DFT results

Formula & Symmetry & System & Method & Remark & Result \\
\hline
gas-phase reaction MoOBr3 + SiH4 → Mo(O)HBr2 + SiH3Br & - & - & r2SCAN-D4//PBE0-D3(BJ) & not checked against measurements & activation enthalpy at 298 K (one step, from separated reactants) 54.5 kJ/mol \\
overlayer of oxygen adatoms on the ZrSi₂(021) slab terminated by Si (bulk axes c < a < b) & - & 0.92 nm² cell & RPBE//rev-vdW-DF2 & not checked against measurements & mean formation energy per adsorbate (1.1 per nm², against O2(g)) -3.43 eV; mean formation energy per adsorbate (4.4 per nm², against O2(g)) -3.30 eV \\
surface reaction CH₃NC(CH₂)NCH₃* → CH₃NC(CH₂)NCH₂* + H* on the Si-terminated MnP-type RhSi(011) surface (axes b < a < c) & - & - & harmonic transition-state theory on RPBE//rev-vdW-DF2 & - & log10 of the forward rate constant in s⁻¹ (200 °C) 1.5; log10 of the forward rate constant in s⁻¹ (300 °C) 3.4; log10 of the forward rate constant in s⁻¹ (400 °C) 4.8; log10 of the backward rate constant in s⁻¹ (300 °C, per site at unit coverages) 10.1 \\
amorphous SiO₂ with 4.1 OH per 100 Å² of surface & - & reaction O-[C3H9Si]* + Hf(MeCp)2Me(OMe) → O-Hf(MeCp)2(OMe)* + [C3H9Si]Me (Hf(MeCp)2Me(OMe) = methoxo(methyl)bis(methylcyclopentadienyl)hafnium) at a full inhibitor layer of (dimethylamino)trimethylsilane (bound by SiMe3(NMe2) + H* → SiC3H9* + C2H7N; 2.8 per nm²), less one molecule per cell,, 1.45 nm² cell & optB88-vdW//r2SCAN+rVV10 & not checked against measurements; one patch of a glass that a learned potential made; the separated products may be too high; the slab has a lower form & reaction energy (from the separated reactants to the separated products) -0.41 eV \\
(0001) face of 4H-SiC with every outermost silicon atom terminated by a single OH & - & etch step (*C)3Si(OH) + HF(g) + H2O(g) → (*C)3SiF + H2O(g) + H2O(g) (HF replacing OH, with H2O as the proton's relay), 0.98 nm² cell & r2SCAN+rVV10 & on the hexagonally stacked one of this polytype's two terraces & length of the new Si-F bond in the product 1.61 Å \\
Ag at the coincidence interface of Cu(111) with two sheets of graphene & - & one solute atom per 0.66 nm², matched at 12:13 surface cells, rotated by 16.1°, graphene strained by -1.5% and -1.5% & rev-vdW-DF2 & not checked against measurements; an idealized interface, with no sites tried inside the graphene & segregation energy from a substitutional site in bulk Cu (negative if bound) (most stable site) -0.46 eV \\
monoclinic HfO2 & P21/c & Au on Hf's site, net spin 0 μB at charge +1 and 1 μB at charge 0, in a metastable form at charge 0 & DFT (r2SCAN) & one charge is never the lowest (negative U); such values missed their lab check & emission width at 0 K (electron capture at charge +1) 0.57 eV \\
monoclinic InGaZnO₄ & P2/m & V(In), Ga and Zn ordered in rows, charge 0, spin 1/2, on the In site with 6 O at a mean 2.19 Å, about C1 symmetry, nucleus: O with 1 O at 1.31 Å, 1 Zn at 2.22 Å and 1 In at 2.39 Å, 1.31 Å from the atom with the most spin & PBEsol on HSE06 geometries & the state is in doubt; the sign means little, as η is near 1 & quadrupole coupling eQVzz/h of ¹⁷O -13.6 MHz \\
aqueous reaction of water with the SiGe model cluster GeH(SiH₃)F-SiH₃ that breaks the Ge–Si bond & - & 3 further explicit waters, in pure water, associative path & r2SCAN-D4/SMD//B3LYP-D4 & this method missed its lab check; no saddle was found, so a constrained structure stands in for it & Gibbs energy of the first transition state relative to the separated reactants (Ge-O forms, 25 °C) 25.9 kJ/mol \\
cubic BN & - & P(B), charge +1, 1 unpaired electron & hybrid DFT (HSE06) & - & on-site force constant of P (softest direction) 33.4 eV/Å²; on-site force constant of P (intermediate direction) 56.7 eV/Å²; on-site force constant of P (stiffest direction) 56.7 eV/Å² \\
solid Hf(C5H5)2(OMe)Cl & - & molecular crystal, space group Pbca, 8 formula units per primitive cell, hypothetical packing copied from the Ti analogue & rev-vdW-DF2 & - & mean Hf-Cl bond length 2.462 Å; mean Hf-O bond length 1.941 Å; mean Hf-C bond length 2.514 Å; shortest intermolecular C-H contact 2.68 Å; shortest intermolecular C-C contact 3.27 Å; shortest intermolecular Cl-H contact 2.75 Å \\
hydroxylated α-Al₂O₃(0001) with a bridging OH density of 15.3 nm⁻² & - & band of the Mo-Cl stretch of Cl bonded to Mo (2 modes per cell) at the reacting site after the step O-H* + MoCl5 → O-MoCl4* + HCl, 1.4 nm² cell & DFT-PBEsol & such values missed their lab check in r2SCAN+rVV10; the product may have lower forms; less sure, as it couples to atoms that were held & harmonic wavenumber (intensity-weighted mean) 346 cm-1 \\
adsorbed Au4 cluster on otherwise adsorbate-free wurtzite ZnO(101̄0) & - & lowest form found, unreacted with the surface & r2SCAN+rVV10 & this method missed its lab check; a larger cell may hold a lower, longer shape & binding energy per atom against isolated adatoms (positive if bound) 1.03 eV; energy to detach one atom as an isolated adatom 1.83 eV; energy per atom relative to the bulk metal 1.02 eV; binding energy per atom against free atoms (positive if bound) 2.79 eV; energy to split into adsorbed clusters of 2 and 2 atoms 0.58 eV \\
thermal ALD process for MoSi₂ with MoBr₄ as the first precursor and SiH₃Cl as the second reactant on Si-terminated tetragonal MoSi₂(112) & - & doses: 10 Pa for 2 s then 100 Pa for 10 s, with 5 s purges & a mean-field microkinetic model on RPBE//rev-vdW-DF2 (worse than guessing on published processes) & this model missed its lab check; growth from the precursor alone may be false; some by-products' volatility is assumed; no growth of MoSi2; that may be false, as this functional puts deposition too far uphill; not yet steady & net Mo growth per cycle (100 °C) 0.00 atoms/nm²; net Si growth per cycle (100 °C) -0.0053 atoms/nm²; net Mo growth per cycle (200 °C) 0.00 atoms/nm²; net Si growth per cycle (200 °C) 0.00 atoms/nm²; net Mo growth per cycle (300 °C) -0.019 atoms/nm²; net Si growth per cycle (300 °C) 0.00 atoms/nm² \\
the gas-phase silylation CuCl + Si2H6 → Cu(SiH3) + SiH3Cl & - & - & PW6B95-D3(BJ)//ωB97X-D3(BJ) & not checked against measurements & reaction enthalpy at 298 K -29.5 kJ/mol \\
HfI4 adsorbed on bare C54-TiSi2(001) & - & coverage 0.64 per nm², intact & optB88-vdW & not checked against measurements; the thin slab distorts; the surface is metastable, as it has a lower form & adsorption energy (negative if bound) -4.63 eV \\
otherwise H-covered Si(001)-2×1 & - & reaction SiHCl3(g) → SiHCl2* + Cl* (dissociative adsorption) at the two atoms of one dimer (bare Si and bare Si), 2.36 nm² cell & transition-state theory on r2SCAN+rVV10 & this method missed its lab check on barriers & log10 of the rate constant of crossing the barrier in s⁻¹ (from the adsorbed state, 800 °C) 11.0; log10 of the rate constant of crossing the barrier in s⁻¹ (from the adsorbed state, 1000 °C) 11.1 \\
gaseous Cr(CH2SiMe3)4 (CH2SiMe3 has SMILES C[Si](C)(C)[CH2-]) & - & from the crystal with space group C2/c, 2 formula units per primitive cell, an ordered model of a disordered crystal & r2SCAN on an unrelaxed geometry taken from a crystal & - & energy of the S = 2 state relative to the S = 1 state 147 kJ/mol; energy of the S = 0 state relative to the S = 1 state 160 kJ/mol \\
gas-phase dissociation Ti(NH2)2(NMe2)2⁺ → Ti(NH2)(NMe2)2⁺ + NH2 & - & - & ωB97M-V//ωB97X-D3(BJ) & not checked against measurements & dissociation energy at 0 K 2.62 eV \\
[Ce(C₁₀H₁₂N₂O₈)(H₂O)₂]⁻ in aqueous solution & - & distorted dodecahedral, doublet, ligand bound by 2 amine N and 4 carboxyl O; ligand, in any protonation state: ethylenediaminetetraacetate & B3LYP-D4/C-PCM with no outer waters & - & highest harmonic wavenumber 3840 cm-1 \\
gas-phase ion-pair process e⁻ + CuCl(NH₂) → CuCl⁺ + NH₂⁻ + e⁻ & - & - & CCSD(T)//ωB97X-D3(BJ) & not checked against measurements & thermochemical threshold energy at 0 K 11.72 eV \\
N in place of one Rh atom in the top plane of the Rh(110) surface & - & N relaxes off the site & rev-vdW-DF2 & metastable, as the impurity lies lower away from the site & height of N above the clean surface's top atoms 0.12 Å; displacement of N from the lattice site 2.12 Å; distance from N to the nearest Rh 1.86 Å; Bader charge of N -0.65 e; largest displacement of a host atom 0.22 Å \\
gaseous ZnCl2(AsH3) & - & name: (arsine)dichlorozinc & ωB97M-V//ωB97X-D3(BJ) & not checked against measurements; DFT may falsely share the charge between the ion's pieces & adiabatic ionization energy (the cation is in loosely held pieces) 9.42 eV \\
gas-phase dissociative electron attachment e⁻ + HfCpCl → HfCp + Cl⁻ & - & - & B2GP-PLYP-D3(BJ)//ωB97X-D3(BJ) & not checked against measurements; a ground state's spin is unsure; spin-contaminated & thermochemical threshold energy at 0 K 2.01 eV \\
an isolated pair of neutral Pt and Au atoms & - & lowest electronic state found, the interaction energy over the bare nuclei's repulsion & scalar-relativistic r2SCAN & not checked against measurements & screening function (0.45 Å apart) 0.0409; screening function (0.5 Å apart) 0.0315; screening function (0.6 Å apart) 0.0195; screening function (0.7 Å apart) 0.0127; screening function (0.8 Å apart) 0.00843; screening function (0.9 Å apart) 0.00568 \\
dissociative attachment of a free electron to RhHCl₂ (gas phase, products RhHCl⁻ and Cl) & - & - & CCSD(T)//ωB97X-D3(BJ) & not checked against measurements; a ground state's spin is unsure & thermochemical threshold energy at 0 K 0.76 eV \\
gaseous W(CF3)Cl5⁻ & - & doublet, anion of: pentachloro(trifluoromethyl)tungsten & ωB97X-D3(BJ) & - & Hirshfeld charge on the W atom 0.42 e; Hirshfeld charge on the trifluoromethyl ligand -0.38 e; least positive Hirshfeld charge on one Cl atom -0.28 e; most positive Hirshfeld charge on one Cl atom -0.15 e; Hirshfeld spin population on the W atom 0.78; Hirshfeld spin population on the trifluoromethyl ligand 0.02 \\
m-ZrO₂ & - & Hᵢ–Al(Zr) complex, charge -2, C1 symmetry, local vibrational mode: the highest of 3 & DFT (r2SCAN) & - & share of the mode's kinetic energy (on the defect's H) 0.97 \\
gaseous B(SH)2 & - & name: bis(sulfanyl)boron & ωB97M-V//ωB97X-D3(BJ) & - & change in the cation's energy on relaxing from the neutral's geometry -1.14 eV; change in the anion's energy on relaxing from the neutral's geometry -0.52 eV \\
exchange equilibrium [MoO₄]^2- + H₄SiO₄ <=> [MoO₃(H₂SiO₄)]^2- + H₂O in aqueous medium & - & ligand, in any protonation state: silicate & ωB97M-V/C-PCM//B3LYP-D4 with no outer waters & not checked against measurements, and ωB97M-V/SMD's mean absolute error on binding constants is 8.1 log units & log10 of the equilibrium constant at 25 °C -2.0 \\
H at an interstitial site in amorphous Ga-Zn oxide (Ga:Zn = 2:1 at. ratio) & - & 168-atom sample no. 7, Fermi level at the conduction band minimum, against ½H2 & HSE06 (relaxed in HSE06) & a learned potential made the glass; not checked against measurements; includes a lasting rearrangement of the glass & formation energy at the most stable site (charge -1, as a hydroxyl beside two trapped electrons) 0.00 eV \\
amorphous Si₃N₄, surface groups: 4.3 NH₂/nm² + 4.3 NH/nm² & - & reaction [C2H2N3]* + MoCl5 → Cl* + [C2H2N3]MoCl4 at a full inhibitor layer of 1,2,4-triazole (bound by triazole + NH2* → C2H2N3* + NH3; 3.4 per nm²), 1.16 nm² cell & rev-vdW-DF2//r2SCAN+rVV10 & not checked against measurements; its edge-sharing tetrahedra may be unusually reactive; one patch of a glass that a learned potential made; the slab has a lower form & reaction energy (from the separated reactants to the adsorbed products) -0.46 eV; reaction energy (from the separated reactants to the separated products) 0.25 eV \\